Simulation summary

## InGaZnO$_{4}$ (amorphous, quench rate = 3 K/ps), O atom (neighbours Ga at 1.87 Å (which has 5 O), In at 2.10 Å (5 O), In at 2.12 Å (4 O); 2.5 Å from the defect) at an O vacancy holding two H (charge 0; as two H on metals; the missing O was bonded to 3 In and 1 Zn; nearest metals Zn at 1.9 Å, In at 2.2 Å, In at 2.2 Å, In at 2.3 Å and Ga at 3.1 Å)
LAK ΔSCF on r2SCAN geometries results
remark: not checked against measurements; a learned potential made the glass
E$_{B}$(O 1s) − ⟨E$_{B}$(O 1s, defect-free film)⟩: -0.18 eV